Simulation summary

Mn3MgCsAs3 in Pma2; r2SCAN+rVV10; formation energy: -0.63 eV/atom
MgSrO2 in P63/mmc; PBE; formation energy: -2.50 eV/atom